Calculated properties

1. Zn6Ga2O9 [P-31m]: r²SCAN magnetic moment 0.00 μB/atom
2. zirconium tin nitride (Zr₁₁SnN₁₆) [Pm, #6]: r²SCAN magnetic moment 0.00 μB/atom
3. TaNi₁₃Pd₂Al₄ intermetallic [P4₂/m, #84]: r²SCAN magnetic moment 0.12 μB/atom
4. Mo₇Tc₂Pb intermetallic [Cmcm, #63]: GGA-PBEsol magnetic moment 0.00 μB/atom
5. Tm₃Sc₂Ru₂ intermetallic [C2/c, #15]: r²SCAN (remark: 4f moments left out) magnetic moment 0.00 μB/atom
6. rhodium niobium oxide (RhNbO₄) [Pbcn, #60]: r²SCANh magnetic moment 0.00 μB/atom
7. SrSc₈Mg₂₃ intermetallic [P4/mmm, #123]: r²SCAN magnetic moment 0.00 μB/atom
8. Mg₃B₂N₄ [P2/c, #13]: HSE magnetic moment 0.00 μB/atom